Calculated properties

We ran HSE06+D3 on monoclinic MgGe4S2 [P2/m, #10] and found that its computed band gap is 0.87 eV.
We ran r2SCAN+rVV10 on trigonal Tl2Ni3IrTe6 [P-3m1, #164] and found that its heat of formation is -0.25 eV per atom.
When MgZr2N3 [Immm] is calculated with r2SCAN+rVV10, the bulk modulus B_0 is 229 GPa.
When Ba3ThTl2Pb6 [P-3m1] is calculated with r2SCAN+rVV10, the volume per atom is 34.9 Å3/atom.
We ran Boltzmann equation in PET-MAD, on a structure that the potential relaxed and DFT didn't on trigonal Mg2ZnO3 [P-3m1, #164] (temperature: 300, grain: 20) and found that its relative weight of the Wigner coherence term in κ_lat at 300 K (BTE with an ML interatomic potential) is 4.71 %, its fraction of the scattering of heat-carrying phonons arising from four-phonon (4ph) processes at 300 K in a Boltzmann transport calculation with a machine learning interatomic potential (MLIP) is 7.2 %, its mean free path above which phonons carry half of the heat at 300 K (Boltzmann transport, machine-learned potential) is 10.6 nm, its a-axis lattice thermal conductivity at 300 K (BTE, machine-learned potential) is 13.22 W m-1 K-1, its MLIP-BTE κ_l ∥ b at 300 K is 13.22 W m-1 K-1 and its phonon thermal conductivity along the c axis at 300 K from the BTE with an ML potential is 8.69 W m-1 K-1.
We ran r2SCAN, from the Fermi surface on cubic perovskite BaNbO3 and found that its average plasma frequency is 4.69 eV.
When orthorhombic Hf2Ti3GeO12 [Cmm2, #35] is calculated with r2SCAN meta-GGA, the largest principal value of the r2SCAN BTE lattice thermal conductivity tensor at 300 K is 3.81 W m-1 K-1.
We ran r2SCAN meta-GGA on α-PbO2-type germanium(IV) oxide and found that its volumetric mass density is 6.35 g/cm^3, its signed distance to the hull of all other phases (positive above) is 36 meV/atom and its E_coh is 4.97 eV per atom. When GeO2 (amorphous) is measured, the density is 3.629 g/cm³. When GeO2 (phase not stated) is measured, the cohesive energy is 5.01 eV per atom (heats of formation).
When rhombohedral TlScTe2 [R-3m, #166] is calculated with HSE06 hybrid DFT, the heat of formation is -1.08 eV per atom.
We ran r2SCAN+U on triclinic MnPdPt2O6 [P1, #1] and found that its heat of formation is -0.88 eV per atom.
We ran r2SCAN meta-GGA on rhombohedral Cu3Sn4 [R-3m, #166] and found that its volumetric mass density is 7.87 g/cm^3, its signed distance to the hull of all other phases (positive above) is 55 meV/atom, its E_coh is 3.45 eV per atom and its DOS at the Fermi level is 0.33 per eV per atom.
When the (131) facet of orthorhombic HfTiO [Cmmm, #65] is calculated with r2SCAN meta-GGA, the work function φ is 3.30 eV.
When tetragonal Sr3Ni2(CN2)N2 [P-4m2, #115] (double counting: following, bands: r2scan, kelvin: 600, wavelength: 5000) is calculated with r2SCAN+DMFT at 600 K with no U on the anions, paramagnetic, from the conductivity under 0.5 eV, the effective plasma frequency ω_p from the DMFT optical spectral weight below 0.5 eV is 2.85 eV.
When orthorhombic HgGaAsBr2 [Fddd, #70] is calculated with r2SCAN+rVV10, the shear elastic modulus is 12 GPa and the modulus of elasticity in tension is 31 GPa.
When CsInAs4 [C2] (temperature: 600, bands: hse06, carriers: electrons, doping: 19) is calculated with phonons at Γ and the response to a field (r2SCAN+rVV10), the zero-frequency dielectric constant ε(0) given to AMSET is 10.6 and the effective PO phonon energy ħω_PO is 11 meV.
When cubic SrPbTi2O6 [Fm-3m, #225] is calculated with r2SCAN meta-GGA, the net magnetization is 0.00 Bohr magnetons per atom.
We ran vdW-DF3-opt2 on rhombohedral Y4C2Se [R-3m, #166] and found that its volume per atom is 21.3 Å3/atom.
When cubic K2Sn2O3 is calculated with TASK, the computed band gap is 2.42 eV.
When tetragonal La3Bi2Te3 [I4/mmm, #139] is calculated with r2SCAN+rVV10, the volume per atom is 34.1 Å3/atom.
When rhombohedral Bi2CdSe2S2 [R-3m, #166] is calculated with Meep, on r2SCAN+D4 with the gap of HSE06, the polarization extinction ratio (PER) of the wire grid at 365 nm is 51.9 dB and the TM transmittance of the wire-grid polarizer at 365 nm is 52 %.
We ran DFT (PBEsol) on orthorhombic NbCoB4 [Cmmm, #65] and found that its volumetric mass density is 6.61 g/cm^3, its signed distance to the hull of all other phases (positive above) is 104 meV/atom and its DOS at the Fermi level is 0.27 per eV per atom.
We ran DFT (PBEsol) on cubic Li2AuSn [F-43m, #216] and found that its net magnetization is 0.00 Bohr magnetons per atom.
When monoclinic Rb3SbF6 [P21/c, #14] is calculated with r2SCAN+rVV10, the volumetric mass density is 3.95 g/cm^3, the signed distance to the hull of all other phases (positive above) is 87 meV/atom and the E_coh is 3.83 eV per atom.
When Zn4Sn2SeS3Cl8 [P2/c] is calculated with r2SCAN+rVV10, the volume per atom is 24.8 Å3/atom.